DFT results

Calculations on strontium indate (SrIn2O4) in Pnma with DFT-r2SCAN yield a G of 72 GPa and a Young's modulus of 185 GPa.
With r²SCAN+rVV10, we obtain for KNa2GdBr6 in R3 a G of 7 GPa and a Young's modulus of 18 GPa.
Calculations on SmFe2Ge2 in I4/mmm with DFT-r2SCAN yield a G of 57 GPa and a Young's modulus of 147 GPa.
Calculations on RbMgAlF6 in Imma with r²SCAN+rVV10 yield a G of 43 GPa and a Young's modulus of 106 GPa.
Calculations on Li4Ta3TeO12 in P1 with DFT-r2SCAN yield a G of 91 GPa and a Young's modulus of 221 GPa.
Calculations on HoRu2B2 in Fddd with DFT-r2SCAN yield a G of 58 GPa and a Young's modulus of 158 GPa.
With DFT-r2SCAN, we obtain for LaCuSb2 in P4/nmm a G of 28 GPa and a Young's modulus of 74 GPa.
With DFT-r2SCAN, we obtain for Ru3ZnSi2 in P-3m1 a G of 120 GPa and a Young's modulus of 313 GPa.
Calculations on Ca7Ga3N2 in Cmmm with DFT-r2SCAN yield a G of 35 GPa and a Young's modulus of 86 GPa.
With DFT-r2SCAN, we obtain for Y6Te2S in P21/c a G of 31 GPa and a Young's modulus of 79 GPa.
Calculations on monoclinic Cu2SiS3 with DFT-r2SCAN yield a G of 39 GPa and a Young's modulus of 103 GPa.
With DFT-r2SCAN, we obtain for BaCu2Se2 in I4/mmm a G of 22 GPa and a Young's modulus of 60 GPa.